When RhYAs in I4₁md is calculated with PBEsol, the volume per atom is 19 A^3/atom.

We ran r²SCAN+D3(BJ) on a sheet of GaInSSe (two layers, parallel, Se over In) (remark: doubtful) and found that its VBM depth below vacuum is 6.4 eV.

When Ge₄S₂TeSe in Pm (1 + 1 superlattice) is calculated with PET-MAD-S 1.6 (machine-learned potential) (remark: doubtful: it relaxed to a cell whose proportions differ from the given one's by over 8%), the volume per atom is 24 A^3/atom.

When Ti4Al2BiSb in Pmm2 (2 + 2 superlattice) is calculated with LDA, the calculated band-gap energy is 0.0 eV.

When a sheet of In₂SeS (two layers, parallel, Se over S) is calculated with LDA, the calculated band-gap energy is 1.1 eV.

When CdHgSeTe in Pmm2 is calculated with PET-OMat-S (machine-learned potential), the volume per atom is 33 A^3/atom.

We ran SevenNet-l3i5+D3(BJ) (machine-learned potential) on a sheet of NiBr₂ (two layers, parallel, Br over a deeper Br) and found that its bilayer binding energy is 0.249 J m-2.

We ran MEAM (force field) on PtCu in P4/mmm (1 + 1 superlattice) and found that its volume per atom is 14 A^3/atom.

We ran PBEsol on Au₂Ag₂Pt in P2/m (1 + 1 superlattice) and found that its density of states within about 0.4 eV of the Fermi energy is 0.354 states/eV per atom.

When Re₂WNbP₄ in Pmm2 (2 + 2 superlattice) is calculated with PBEsol, the density of states within about 0.4 eV of the Fermi energy is 0.498 states/eV per atom.

We ran r2SCAN on WNbMo2 in Fm-3m (remark: doubtful: it includes the strain energy of another functional's geometry) and found that its formation energy from the elements is -0.1 eV/atom.

When Zr₃Hf₃O₂ in P312 (2 + 2 superlattice) is calculated with PBEsol, the crystallographic density Dx is 10.25 g/cm³, the average nearest-neighbor distance is 2.230 Å, the a is 5.545 Å, the lattice parameter c is 10.24 Å, the mean nearest-neighbour (NN) distance of zirconium for a coordination number of 2 is 2.255 Å and the mean nearest-neighbour (NN) distance of hafnium for a coordination number of 2 is 2.221 Å.

When a sheet of CuAl2S4 (two layers, parallel, S over S) is calculated with PBEsol+D3(BJ) (remark: doubtful), the work function is 6.6 eV.

When a sheet of HfSeTe (two layers, parallel, Te over Te) is calculated with PBE (remark: doubtful), the work function is 4.8 eV.

When PtPdTe₂Se₂ in P3m1 (1 + 1 superlattice) is calculated with LDA, the density of states within about 0.4 eV of the Fermi energy is 0.386 states/eV per atom.

We ran HSE06 on a sheet of WS₂ (two layers, turned 180°, S over a hollow) and found that its calculated smallest direct gap is 2.376 eV.